{"formula": "InSbTe2", "sg": "R3m", "xc": "r2SCAN+rVV10", "In root mean square displacement (1D RMSD) at 0 K [angstrom]": 0.054, "Sb root mean square displacement (1D RMSD) at 0 K [angstrom]": 0.045, "Te root mean square displacement (1D RMSD) at 0 K [angstrom]": 0.044}
{"formula": "Sr2ZnMoO6", "sg": "I4/m", "xc": "r2SCAN", "remark": "without LO-TO splitting", "highest Γ-point phonon frequency [cm-1]": 813}
{"formula": "Sn2S3", "sg": "P21/m", "case": "holes", "xc": "r2SCAN + spin-orbit coupling", "remark": "The undoped crystal's own electrons and holes change the coefficient by 10 μV/K or more up to 10¹⁸ per cm³ at 600 K and up to 10¹⁹ at 900 K, and the second set's often at heavier doping and lower temperature too. Those values, of which some even have their sign reversed, hang on the gap, and on giving electrons and holes the same relaxation time. r2SCAN usually makes a gap too narrow. HSE06 gives these bands a gap of 0.95 eV", "Seebeck coefficient (1e+18 cm⁻³ doping, 600 K) [μV/K]": 452, "Seebeck coefficient (1e+19 cm⁻³ doping, 600 K) [μV/K]": 358, "Seebeck coefficient (1e+20 cm⁻³ doping, 600 K) [μV/K]": 181, "Seebeck coefficient (1e+21 cm⁻³ doping, 600 K) [μV/K]": 69}
{"formula": "Hg2TeO3", "sg": "Pma2", "case": "conduction electrons", "xc": "r2SCAN + spin-orbit coupling", "Seebeck coefficient (1e+18 cm⁻³ doping, 300 K) [μV/K]": -439, "Seebeck coefficient (1e+19 cm⁻³ doping, 300 K) [μV/K]": -246, "Seebeck coefficient (1e+20 cm⁻³ doping, 300 K) [μV/K]": -94, "Seebeck coefficient (1e+21 cm⁻³ doping, 300 K) [μV/K]": -60}